Computed values

| formula | case | method | remark | binding energy Eb of the magnesium 2p3/2 level with respect to the vacuum level of the surface without adsorbates (calibrated to one measured line) [eV] |
|---|---|---|---|---|
| bare MgO (100) substrate | surface Mg atom (bonded to 4 O, and to F and C of the adsorbate; 0.1 Å above the adsorbate-free surface's top heavy atom) beside reacted CF2 (split into CO (with O from the slab, on Mg) and 2 × F (on Mg)), θ = 0.71 nm⁻² | PBEsol ΔSCF on r²SCAN+rVV10 geometries | its lab check passed, but had no case like this; its calibration, in a metal, may not carry over; other products may be lower | 53.96 |